Calculated properties

Task: estimate the PBEsol+DMFT at 600 K with no U on the anions result for monoclinic sodium lutetium iron oxide (Na5Lu3Fe2O10) (C2/m, monoclinic) (double counting: following, kelvin: 600).
Answer: magnetic-ion character at the poorer band edge in DMFT, set to 0 if gapless or if a wide band determines the gap 0.0 %

Q: What does DFT (r2SCAN) give for rhombohedral rubidium lanthanum ruthenium oxide (RbLaRu2O6) (R32, rhombohedral)?
A: The net magnetic moment μ is 0.40 μB per atom.